SrLa7Zr6N14 in R-3 by DFT (r2SCAN) -> total magnetic moment per atom 0.00 μB per atom